Calculated properties

## RuAl in Pm-3m, rearranged defect that replaces one Al with O
r2SCAN results
remark: it's magnetic in only some functionals
distance from the O defect atom to the nearest Al site of the perfect lattice: 1.49 Å